Simulation summary

| Compound | Space group | System | Theory | Remark | Result |
|---|---|---|---|---|---|
| an isolated pair of neutral Cr and Nb atoms | - | lowest electronic state found, head-on collision, by centre-of-mass energy | scalar-relativistic ωB97M-V | not checked against measurements | distance of closest approach at 1000 eV 0.585 Å; distance of closest approach at 3000 eV 0.4047 Å |
| monoclinic-phase HfO₂(1̄11) without adsorbates | - | one impact of a neutral 5 eV F atom, incident along the normal, aimed at a point 0.1 Å from the highest Hf atom, on a line that passes 1.69 Å from O at the top and 0.10 Å from Hf 0.9 Å below the top, slab at 0 K, depths below the host's highest atom, negative above it | r2SCAN molecular dynamics | one trajectory, not a mean | projectile depth at 49.2 fs -1.29 Å; projectile depth at 60.7 fs -1.91 Å; projectile depth at 74.4 fs -2.53 Å |
| Si2N2O | Cmc21 | vacancy of O next to interstitial H, charge -2, spin 1/2, about C1 symmetry, nucleus: Si with 1 O at 1.64 Å and 3 N at 1.70 to 1.74 Å, 4.66 Å from the atom with the most spin | DFT-HSE06 | the isotropic part lacks core polarization | ²⁹Si principal hyperfine coupling constant (smallest in magnitude) -24.5 MHz; ²⁹Si principal hyperfine coupling constant (intermediate in magnitude) -24.8 MHz; ²⁹Si A-tensor eigenvalue of greatest magnitude -30.0 MHz |
| low-density amorphous structure of InGaZnO₄ at 4.75 grams per cubic centimetre | - | O atom (bonded to 2 In and 1 Ga; 3.77 Å from the defect) at an O vacancy holding one H (charge -1; as H on metal; the missing O was bonded to 2 In and 1 Zn; nearest metals Zn at 1.8 Å, In at 2.3 Å, In at 2.3 Å, Ga at 3.2 Å and Ga at 3.7 Å) | HSE06 on r2SCAN geometries | such values missed their lab check; a learned potential made the glass; metals trap two of the electrons, and in HSE06 such forms are almost never as stable as charge +1 | ¹⁷O NMR quadrupolar coupling parameter C_Q 4.93 MHz |